Relaxed structures from a DFT study of CF2 adsorbed on Si(100)-(2×1), with one Br on each dimer atom

They can include metastable forms and reference structures, such as a clean host or a free molecule. Learned potentials proposed many of the starting structures, and made any amorphous part.

A slab (Br8CF2H16Si56), relaxed in r2SCAN+rVV10 with the first 32 atoms held:
83
Lattice="10.8715 0 0 0 10.8715 0 0 0 28" pbc="T T F"
H 0.806 0.806 5.004
H 6.24 0.804 5
H 1.912 1.912 5.004
H 7.349 1.914 5
H 3.524 3.524 5.004
H 8.958 3.522 5
H 4.63 4.63 5.004
H 10.067 4.632 5
H 0.804 6.24 5
H 6.242 6.242 5.004
H 1.914 7.349 5
H 7.348 7.348 5.004
H 3.522 8.958 5
H 8.959 8.959 5.004
H 4.632 10.067 5
H 10.066 10.066 5.004
Si 0 0 5.927
Si 5.436 0 5.927
Si 2.718 2.718 5.927
Si 8.154 2.718 5.927
Si 0 5.436 5.927
Si 5.436 5.436 5.927
Si 2.718 8.154 5.927
Si 8.154 8.154 5.927
Si 4.077 1.359 7.286
Si 9.513 1.359 7.286
Si 1.359 4.077 7.286
Si 6.795 4.077 7.286
Si 4.077 6.795 7.286
Si 9.513 6.795 7.286
Si 1.359 9.513 7.286
Si 6.795 9.513 7.286
Si 8.132 0.022 8.643
Si 5.458 2.696 8.643
Si 10.85 2.74 8.643
Si 8.176 5.414 8.643
Si 2.696 5.458 8.643
Si 0.022 8.132 8.643
Si 5.415 8.176 8.643
Si 2.74 10.85 8.643
Si 1.359 1.359 9.921
Si 4.077 4.079 9.921
Si 6.796 6.795 9.922
Si 9.512 9.513 9.922
Si 6.795 1.36 10.078
Si 9.513 4.077 10.078
Si 1.359 6.795 10.078
Si 4.077 9.513 10.077
Si 0 0.001 11.243
Si 2.718 2.719 11.241
Si 5.436 5.437 11.243
Si 8.153 8.155 11.245
Si 5.437 0 11.474
Si 8.154 2.719 11.475
Si -0.001 5.437 11.475
Si 2.719 8.153 11.475
Si 9.578 1.294 12.725
Si 4.012 1.426 12.72
Si 1.424 4.011 12.723
Si 6.73 4.144 12.725
Si 4.143 6.73 12.725
Si 9.446 6.861 12.726
Si 6.859 9.447 12.726
Si 1.294 9.579 12.723
Si 2.215 0.507 13.927
Si 0.505 2.213 13.933
Si 4.932 3.223 13.932
Si 3.223 4.929 13.93
Si 7.647 5.943 13.936
Si 5.937 7.651 13.939
Si 10.366 8.661 13.932
Si 8.657 10.368 13.935
Br 2.764 0.004 16.024
Br 8.139 0.008 16.033
Br 5.451 2.712 16.03
Br 10.863 2.722 16.033
Br 2.704 5.444 16.027
Br 8.17 5.43 16.033
Br 0.015 8.15 16.033
Br 5.412 8.17 16.034
F 2.615 7.79 18.414
C 2.715 9.066 18.672
F 1.515 9.421 19.04

A slab (Br8CF2H16Si56), relaxed in r2SCAN+rVV10 with the first 32 atoms held:
83
Lattice="10.8715 0 0 0 10.8715 0 0 0 28" pbc="T T F"
H 0.806 0.806 5.004
H 6.24 0.804 5
H 1.912 1.912 5.004
H 7.349 1.914 5
H 3.524 3.524 5.004
H 8.958 3.522 5
H 4.63 4.63 5.004
H 10.067 4.632 5
H 0.804 6.24 5
H 6.242 6.242 5.004
H 1.914 7.349 5
H 7.348 7.348 5.004
H 3.522 8.958 5
H 8.959 8.959 5.004
H 4.632 10.067 5
H 10.066 10.066 5.004
Si 0 0 5.927
Si 5.436 0 5.927
Si 2.718 2.718 5.927
Si 8.154 2.718 5.927
Si 0 5.436 5.927
Si 5.436 5.436 5.927
Si 2.718 8.154 5.927
Si 8.154 8.154 5.927
Si 4.077 1.359 7.286
Si 9.513 1.359 7.286
Si 1.359 4.077 7.286
Si 6.795 4.077 7.286
Si 4.077 6.795 7.286
Si 9.513 6.795 7.286
Si 1.359 9.513 7.286
Si 6.795 9.513 7.286
Si 8.132 0.022 8.643
Si 5.458 2.696 8.643
Si 10.85 2.74 8.643
Si 8.175 5.414 8.643
Si 2.696 5.458 8.643
Si 0.022 8.132 8.643
Si 5.414 8.176 8.643
Si 2.74 10.85 8.643
Si 1.36 1.36 9.921
Si 4.078 4.077 9.922
Si 6.795 6.795 9.922
Si 9.513 9.512 9.921
Si 6.795 1.359 10.078
Si 9.512 4.077 10.078
Si 1.359 6.795 10.077
Si 4.077 9.513 10.078
Si 0 0.001 11.241
Si 2.719 2.719 11.243
Si 5.436 5.436 11.245
Si 8.153 8.154 11.244
Si 5.436 0 11.475
Si 8.153 2.718 11.475
Si 0.001 5.435 11.475
Si 2.719 8.153 11.474
Si 9.578 1.292 12.723
Si 4.012 1.425 12.725
Si 1.425 4.011 12.724
Si 6.728 4.142 12.726
Si 4.141 6.728 12.726
Si 9.448 6.86 12.724
Si 6.86 9.447 12.725
Si 1.294 9.579 12.72
Si 2.214 0.504 13.932
Si 0.505 2.211 13.93
Si 4.93 3.224 13.936
Si 3.22 4.932 13.939
Si 7.649 5.942 13.932
Si 5.939 7.649 13.935
Si 10.368 8.66 13.929
Si 8.659 10.366 13.934
Br 8.145 0.004 16.034
Br 5.451 2.709 16.033
Br 10.857 2.725 16.026
Br 2.693 5.449 16.034
Br 8.167 5.429 16.033
Br 0.042 8.153 16.025
Br 5.422 8.16 16.033
Br 2.733 10.864 16.03
F 10.809 5.056 18.413
C 10.861 6.333 18.68
F 9.649 6.641 19.049

A slab (Br8CF2H16Si56), relaxed in r2SCAN+rVV10 with the first 32 atoms held:
83
Lattice="10.8715 0 0 0 10.8715 0 0 0 28" pbc="T T F"
H 0.806 0.806 5.004
H 6.24 0.804 5
H 1.912 1.912 5.004
H 7.349 1.914 5
H 3.524 3.524 5.004
H 8.958 3.522 5
H 4.63 4.63 5.004
H 10.067 4.632 5
H 0.804 6.24 5
H 6.242 6.242 5.004
H 1.914 7.349 5
H 7.348 7.348 5.004
H 3.522 8.958 5
H 8.959 8.959 5.004
H 4.632 10.067 5
H 10.066 10.066 5.004
Si 0 0 5.927
Si 5.436 0 5.927
Si 2.718 2.718 5.927
Si 8.154 2.718 5.927
Si 0 5.436 5.927
Si 5.436 5.436 5.927
Si 2.718 8.154 5.927
Si 8.154 8.154 5.927
Si 4.077 1.359 7.286
Si 9.513 1.359 7.286
Si 1.359 4.077 7.286
Si 6.795 4.077 7.286
Si 4.077 6.795 7.286
Si 9.513 6.795 7.286
Si 1.359 9.513 7.286
Si 6.795 9.513 7.286
Si 8.132 0.022 8.643
Si 5.458 2.696 8.643
Si 10.85 2.74 8.643
Si 8.176 5.414 8.643
Si 2.696 5.458 8.642
Si 0.022 8.132 8.643
Si 5.415 8.176 8.643
Si 2.74 10.85 8.643
Si 1.359 1.358 9.921
Si 4.077 4.077 9.921
Si 6.795 6.795 9.922
Si 9.512 9.512 9.922
Si 6.795 1.359 10.078
Si 9.512 4.077 10.078
Si 1.359 6.795 10.077
Si 4.077 9.513 10.078
Si 0 0 11.243
Si 2.718 2.717 11.241
Si 5.436 5.436 11.243
Si 8.155 8.154 11.245
Si 5.437 0 11.475
Si 8.154 2.718 11.475
Si -0.001 5.437 11.474
Si 2.718 8.155 11.475
Si 9.578 1.293 12.725
Si 4.012 1.426 12.723
Si 1.424 4.011 12.72
Si 6.73 4.143 12.725
Si 4.142 6.73 12.723
Si 9.449 6.862 12.727
Si 6.861 9.448 12.726
Si 1.293 9.579 12.724
Si 2.213 0.507 13.93
Si 0.504 2.214 13.932
Si 4.931 3.224 13.933
Si 3.222 4.93 13.928
Si 7.651 5.941 13.935
Si 5.941 7.648 13.932
Si 10.37 8.658 13.939
Si 8.66 10.366 13.936
Br 8.139 0.009 16.033
Br 5.445 2.715 16.033
Br 10.856 2.726 16.029
Br 2.675 5.434 16.025
Br 8.168 5.43 16.033
Br 0.025 8.141 16.033
Br 5.421 8.161 16.033
Br 2.732 10.865 16.027
F 2.797 8.516 18.402
C 2.731 7.241 18.677
F 3.94 6.923 19.048

A slab (Br8CF2H16Si56), relaxed in r2SCAN+rVV10 with the first 32 atoms held:
83
Lattice="10.8715 0 0 0 10.8715 0 0 0 28" pbc="T T F"
H 0.806 0.806 5.004
H 6.24 0.804 5
H 1.912 1.912 5.004
H 7.349 1.914 5
H 3.524 3.524 5.004
H 8.958 3.522 5
H 4.63 4.63 5.004
H 10.067 4.632 5
H 0.804 6.24 5
H 6.242 6.242 5.004
H 1.914 7.349 5
H 7.348 7.348 5.004
H 3.522 8.958 5
H 8.959 8.959 5.004
H 4.632 10.067 5
H 10.066 10.066 5.004
Si 0 0 5.927
Si 5.436 0 5.927
Si 2.718 2.718 5.927
Si 8.154 2.718 5.927
Si 0 5.436 5.927
Si 5.436 5.436 5.927
Si 2.718 8.154 5.927
Si 8.154 8.154 5.927
Si 4.077 1.359 7.286
Si 9.513 1.359 7.286
Si 1.359 4.077 7.286
Si 6.795 4.077 7.286
Si 4.077 6.795 7.286
Si 9.513 6.795 7.286
Si 1.359 9.513 7.286
Si 6.795 9.513 7.286
Si 8.132 0.022 8.643
Si 5.458 2.696 8.643
Si 10.85 2.74 8.643
Si 8.176 5.414 8.642
Si 2.696 5.458 8.643
Si 0.022 8.132 8.643
Si 5.414 8.176 8.643
Si 2.74 10.85 8.643
Si 1.359 1.359 9.922
Si 4.077 4.077 9.921
Si 6.796 6.795 9.921
Si 9.513 9.514 9.922
Si 6.795 1.359 10.078
Si 9.513 4.077 10.078
Si 1.359 6.795 10.077
Si 4.077 9.513 10.078
Si 0 0 11.245
Si 2.718 2.718 11.243
Si 5.437 5.436 11.241
Si 8.154 8.155 11.243
Si 5.436 0 11.475
Si 8.154 2.718 11.475
Si -0.001 5.437 11.475
Si 2.717 8.155 11.474
Si 9.578 1.293 12.726
Si 4.011 1.424 12.725
Si 1.424 4.012 12.723
Si 6.728 4.142 12.723
Si 4.144 6.73 12.72
Si 9.447 6.861 12.724
Si 6.861 9.448 12.724
Si 1.292 9.577 12.727
Si 2.213 0.504 13.935
Si 0.506 2.213 13.932
Si 4.93 3.223 13.933
Si 3.224 4.933 13.928
Si 7.646 5.941 13.93
Si 5.94 7.65 13.932
Si 10.367 8.656 13.939
Si 8.66 10.366 13.936
Br 8.145 0.016 16.033
Br 5.439 2.71 16.033
Br 10.865 2.733 16.033
Br 8.16 5.422 16.027
Br 2.719 5.48 16.024
Br 0.014 8.13 16.033
Br 5.428 8.17 16.029
Br 2.724 10.858 16.033
F 10.499 5.344 18.403
C 0.901 5.442 18.676
F 1.249 4.245 19.057

A slab (Br8CF2H16Si56), relaxed in r2SCAN+rVV10 with the first 32 atoms held:
83
Lattice="10.8715 0 0 0 10.8715 0 0 0 28" pbc="T T F"
H 0.806 0.806 5.004
H 6.24 0.804 5
H 1.912 1.912 5.004
H 7.349 1.914 5
H 3.524 3.524 5.004
H 8.958 3.522 5
H 4.63 4.63 5.004
H 10.067 4.632 5
H 0.804 6.24 5
H 6.242 6.242 5.004
H 1.914 7.349 5
H 7.348 7.348 5.004
H 3.522 8.958 5
H 8.959 8.959 5.004
H 4.632 10.067 5
H 10.066 10.066 5.004
Si 0 0 5.927
Si 5.436 0 5.927
Si 2.718 2.718 5.927
Si 8.154 2.718 5.927
Si 0 5.436 5.927
Si 5.436 5.436 5.927
Si 2.718 8.154 5.927
Si 8.154 8.154 5.927
Si 4.077 1.359 7.286
Si 9.513 1.359 7.286
Si 1.359 4.077 7.286
Si 6.795 4.077 7.286
Si 4.077 6.795 7.286
Si 9.513 6.795 7.286
Si 1.359 9.513 7.286
Si 6.795 9.513 7.286
Si 8.137 0.017 8.648
Si 5.463 2.691 8.641
Si 10.857 2.734 8.641
Si 8.169 5.419 8.641
Si 2.691 5.463 8.641
Si 0.017 8.137 8.648
Si 5.421 8.169 8.641
Si 2.734 10.857 8.641
Si 1.35 1.349 9.941
Si 4.077 4.076 9.906
Si 6.805 6.804 9.94
Si 9.513 9.513 9.944
Si 6.801 1.355 10.08
Si 9.513 4.077 10.053
Si 1.354 6.799 10.08
Si 4.077 9.513 10.052
Si 2.727 2.721 11.233
Si 5.429 5.43 11.232
Si 8.163 8.158 11.286
Si 10.863 10.866 11.286
Si 8.183 2.713 11.459
Si 10.843 5.44 11.459
Si 2.713 8.182 11.456
Si 5.442 10.843 11.456
Si 4.002 1.384 12.678
Si 1.381 3.989 12.673
Si 6.774 4.163 12.675
Si 4.154 6.77 12.675
Si 9.567 1.294 12.774
Si 9.46 6.859 12.774
Si 6.856 9.451 12.765
Si 1.299 9.573 12.766
Si 5.253 2.913 13.913
Si 2.903 5.24 13.908
Si 2.225 0.509 13.957
Si 0.508 2.214 13.959
Si 7.648 5.939 13.959
Si 5.93 7.644 13.956
Si 10.37 8.668 13.995
Si 8.656 10.356 13.994
C 4.077 4.078 14.856
Br 6.268 1.952 15.595
Br 1.882 6.208 15.582
F 3.297 3.292 15.693
F 4.854 4.866 15.694
Br 10.847 2.734 16.047
Br 8.178 5.42 16.047
Br 5.37 8.157 16.037
Br 2.783 10.869 16.04
Br 10.694 8.425 16.187
Br 8.329 10.601 16.184
